First-principles data

[r²SCAN+rVV10] Bi2InMg2 (space group P4/mbm, tetragonal): 450 nm reflectance = 69 %, 550 nm reflectance = 71 %, 633 nm reflectance = 67 %, 650 nm reflectance = 66 %
[r²SCAN shifted to the HSE06 gap] CsCr3S5 (space group C2/m): refractive index along the a axis at 589 nm = 3.14, n(589 nm, E ⊥ ab) = 3.26, n_b(589 nm) = 3.45
[r²SCAN+rVV10] C24H24FeN6O2Se2 (space group P-1, triclinic): conduction-band density-of-states effective mass = 3.9 m₀, effective conduction band density of states (300 K) = 1.9e+20 per cm³, CB1–CB2 separation within the CBM spin channel = 0.05 eV, ΔE from CBM to opposite-spin CBM = 0.07 eV, valence-band hole effective mass = 19 m₀, DOS effective mass m*_DOS (holes) = 6.0 m₀
[r2SCAN] Sb2Ta5V (space group P-4m2, tetragonal): DOS at the Fermi level = 0.33 per eV per atom
[r2SCAN] TiIrCuZn (space group F-43m): ΔH_f = -0.45 eV/atom
[r2SCAN] ZrBe13 (space group Fm-3c): ħω_p (intraband, unscreened) = 4.28 eV, lowest plasmon frequency = 18.61 eV, solar absorptance of an opaque sample = 46 %, visible transmittance T_vis at a film thickness of 10 nm = 24 %, absorptive part ε_2 of the interband dielectric function averaged from 800 to 2500 nm = 26
[r2SCAN] Au2Ba6IrPd (space group R3, rhombohedral): compression modulus = 24 GPa
[r2SCAN] Ca5Ge2Si (space group I4/mcm, tetragonal): EFG V_zz (Ge) = 11.3 ×10²¹ V/m², germanium electric field gradient (EFG) asymmetry parameter = 0.35, Ge quadrupolar coupling constant C_Q (absolute value) = 53.7 MHz, max. NQR freq. (Ge) = 8.86 MHz, EFG V_zz (Si) = -0.62 ×10²¹ V/m², silicon electric field gradient (EFG) asymmetry parameter = 0.00
[r2SCAN] As3Rh4Si (space group Pm, monoclinic): number of 4d electrons per rhodium atom in filled states = 8.2, band center ε_4d − E_F of occupied Rh states = -3.36 eV, number of 3p electrons per silicon atom in filled states = 2.6, band center ε_3p − E_F of occupied Si states = -4.35 eV, number of 4s electrons per arsenic atom in filled states = 1.6, band center ε_4s − E_F of occupied As states = -12.27 eV
[r²SCAN+rVV10] CrCs2Cu2Te4 (space group C2/m, monoclinic): mean atoms-in-molecules (AIM) basin volume for Cs = 36.6 Å3, mean atoms-in-molecules (AIM) basin volume for Cu = 15.0 Å3, mean atoms-in-molecules (AIM) basin volume for Cr = 12.6 Å3, mean atoms-in-molecules (AIM) basin volume for Te = 37.8 Å3
[r2SCAN] AlGa2V (space group I-4m2, tetragonal): number of 3p electrons per aluminum atom in filled states = 2.1, band center ε_3p − E_F of occupied Al states = -4.60 eV
[r2SCAN] InPt2Y2 (space group Cmmm, orthorhombic): interband contribution to ε_2 at 3 eV = 10, interband contribution to ε_2 at 5 eV = 8.4